{"compound": "Mg2ZnO3", "space_group": "P-3m1, No. 164", "method": "PET-OMAD-S+D3(BJ) (machine-learned potential)", "atomic volume [A^3/atom]": 9.3}